{"compound": "orthorhombic Ge2Te2S", "space_group": "Cmc2_1", "method": "BEEF-vdW", "density of states within about 0.2 eV of the Fermi level [states/eV per atom]": 0.405}
{"compound": "4H-metallic silver", "space_group": "P6_3/mmc", "system": "(10-11)-oriented surface, slab thickness = 11.4 Å", "method": "rVV10", "density of states within about 0.2 eV of the Fermi level [states/eV per atom]": 0.305}
{"compound": "tetragonal RuBaP", "space_group": "P4/nmm", "system": "(100)-oriented surface, slab thickness = 8.1 Å", "method": "r²SCAN+rVV10", "density of states within about 0.2 eV of the Fermi level [states/eV per atom]": 0.723}
{"compound": "tetragonal GaCu4Y5", "space_group": "P4/mmm", "system": "(110)-oriented surface, slab thickness = 9.7 Å", "method": "DFT-r2SCAN", "density of states within about 0.2 eV of the Fermi level [states/eV per atom]": 0.753}
{"compound": "hexagonal BiPd2", "space_group": "P-62m", "system": "(10-10)-oriented surface, slab thickness = 6.7 Å", "method": "DFT-PBEsol", "density of states within about 0.2 eV of the Fermi level [states/eV per atom]": 0.587}
{"compound": "tetragonal IrCs2ClBr5", "space_group": "I4mm", "system": "(100)-oriented surface, slab thickness = 14.7 Å", "method": "DFT-PBEsol", "density of states within about 0.2 eV of the Fermi level [states/eV per atom]": 0.814, "spin polarisation near the Fermi level [%]": -70.03, "largest spin moment on one atom [μB]": 0.570}
{"compound": "Mn2FeAl3", "space_group": "P4/mmm", "system": "(101) surface, 10.8 Å film", "method": "DFT-r2SCAN", "density of states within about 0.2 eV of the Fermi level [states/eV per atom]": 0.584, "spin polarisation near the Fermi level [%]": -17.75, "largest spin moment on one atom [μB]": 3.860}
{"compound": "monoclinic NiVGe", "space_group": "P2_1/m", "system": "(100)-oriented surface, slab thickness = 10.9 Å", "method": "DFT (LDA)", "density of states within about 0.2 eV of the Fermi level [states/eV per atom]": 0.787}
{"compound": "tetragonal Ag3Zr2", "space_group": "P4/nmm", "system": "(100)-oriented surface, slab thickness = 5.2 Å", "method": "DFT-PBEsol", "density of states within about 0.2 eV of the Fermi level [states/eV per atom]": 1.035}
{"compound": "rhombohedral SnAu2Mg4", "space_group": "R-3m", "system": "(0001)-oriented surface, slab thickness = 7.7 Å", "method": "MS-PBEl", "density of states within about 0.2 eV of the Fermi level [states/eV per atom]": 0.303}
{"compound": "CaY2As2", "space_group": "P4/mbm", "system": "(100) surface, 11.6 Å film", "method": "vdW-DF-cx", "density of states within about 0.2 eV of the Fermi level [states/eV per atom]": 0.494}
{"compound": "hexagonal ZnAu3", "space_group": "P-6m2", "method": "DFT-PBEsol", "density of states within about 0.2 eV of the Fermi level [states/eV per atom]": 0.306, "mean Fermi velocity [10⁵ m/s]": 9.726, "shear modulus (Hill average) [GPa]": 27.68, "Young's modulus (Hill average) [GPa]": 78.39, "elastic constant C11 [GPa]": 177.2, "elastic constant C12 [GPa]": 143.3}
{"compound": "tetragonal Ag3Te2", "space_group": "P-42_1m", "method": "r²SCAN+SOC", "density of states within about 0.2 eV of the Fermi level [states/eV per atom]": 0.694}
{"compound": "tetragonal Ga2PtRhCa", "space_group": "P4/nmm", "system": "(100)-oriented surface, slab thickness = 8.5 Å", "method": "DFT-r2SCAN", "density of states within about 0.2 eV of the Fermi level [states/eV per atom]": 0.390}
{"compound": "tetragonal CeTeCl", "space_group": "P4/nmm", "system": "(100)-oriented surface, slab thickness = 6.6 Å", "method": "DFT-PBEsol", "remark": "doubtful", "density of states within about 0.2 eV of the Fermi level [states/eV per atom]": 2.734}
{"compound": "Zr2TiRuN4", "space_group": "P21/m", "system": "(010) surface, 8.0 Å film", "method": "DFT-HSE06", "density of states within about 0.2 eV of the Fermi level [states/eV per atom]": 0.186}
{"compound": "CuSr2Ge2", "system": "(010)-cut slab, thickness t ≈ 9 Å (ordered-cell indices)", "method": "DFT-PBEsol", "density of states within about 0.2 eV of the Fermi level [states/eV per atom]": 0.593}
{"compound": "monoclinic Al6GaAg2", "space_group": "C2/m", "system": "(100)-oriented surface, slab thickness = 12.7 Å", "method": "WC", "density of states within about 0.2 eV of the Fermi level [states/eV per atom]": 0.444}
{"compound": "Sr2Pt2Al3", "space_group": "C2/m", "method": "r²SCAN+SOC", "density of states within about 0.2 eV of the Fermi level [states/eV per atom]": 0.379}
{"compound": "rhombohedral ordered In0.5Al0.5Te", "space_group": "R3m", "method": "DFT-r2SCAN", "density of states within about 0.2 eV of the Fermi level [states/eV per atom]": 0.182, "mean Fermi velocity [10⁵ m/s]": 5.694}
{"compound": "HfV3In2C2", "space_group": "P3m1", "system": "(11-20) surface, 4.6 Å film", "method": "DFT-r2SCAN", "density of states within about 0.2 eV of the Fermi level [states/eV per atom]": 0.368}
{"compound": "Ca4AlSn3", "space_group": "I4/mcm", "system": "(101) surface, 8.0 Å film", "method": "DFT-r2SCAN", "density of states within about 0.2 eV of the Fermi level [states/eV per atom]": 0.435}
{"compound": "tetragonal RhNb5Ta4", "space_group": "P4/mmm", "method": "r²SCAN+rVV10", "density of states within about 0.2 eV of the Fermi level [states/eV per atom]": 1.051}
{"compound": "rhombohedral V3C2", "space_group": "R-3c", "method": "rev-vdW-DF2", "density of states within about 0.2 eV of the Fermi level [states/eV per atom]": 0.681}
{"compound": "orthorhombic WV2Si6", "space_group": "C222", "system": "(001)-oriented surface, slab thickness = 6.4 Å", "method": "r²SCAN+rVV10", "density of states within about 0.2 eV of the Fermi level [states/eV per atom]": 0.875}
{"compound": "tetragonal Pd4RhCa5", "space_group": "P4/mmm", "system": "(110)-oriented surface, slab thickness = 5.0 Å", "method": "MVS", "density of states within about 0.2 eV of the Fermi level [states/eV per atom]": 0.429}
{"compound": "B1 yttrium monoselenide", "method": "WC", "density of states within about 0.2 eV of the Fermi level [states/eV per atom]": 0.492, "mean Fermi velocity [10⁵ m/s]": 8.491}
{"compound": "Nb6CN2", "system": "(10-10)-cut slab, approximately 9 Å thick, indexed in the ordered unit cell, with W on the outermost Nb sites", "method": "optB88-vdW", "density of states within about 0.2 eV of the Fermi level [states/eV per atom]": 0.631}
{"compound": "cubic TaH2 (tantalum dihydride)", "space_group": "Fm-3m", "system": "(111)-oriented surface, slab thickness = 5.2 Å", "method": "DFT-r2SCAN", "density of states within about 0.2 eV of the Fermi level [states/eV per atom]": 0.528}
{"compound": "hexagonal V2Ti", "space_group": "P6_3/mmc", "system": "(10-10)-oriented surface, slab thickness = 8.7 Å", "method": "SOGGA", "density of states within about 0.2 eV of the Fermi level [states/eV per atom]": 1.559}
{"compound": "tetragonal Zn4Ag", "space_group": "I4/m", "system": "(110)-oriented surface, slab thickness = 4.3 Å", "method": "r²SCAN+D3(BJ)-ATM", "remark": "doubtful", "density of states within about 0.2 eV of the Fermi level [states/eV per atom]": 0.374}
{"compound": "cubic Pt2YCa", "space_group": "Fm-3m", "system": "(110)-oriented surface, slab thickness = 12.1 Å", "method": "DFT-r2SCAN", "remark": "doubtful", "density of states within about 0.2 eV of the Fermi level [states/eV per atom]": 0.549}